DFT results

crystal	symmetry	functional	remark	result
Sn4P4I3Br	Cm, monoclinic	DFT-PBEsol	-	mean nearest-neighbor distance dNN(I) 2.956 Å; mean nearest-neighbor distance dNN(Br) 2.818 Å
AuRbI3	C2/m, monoclinic	DFT-PBEsol	doubtful	mean nearest-neighbor distance dNN(I) 2.650 Å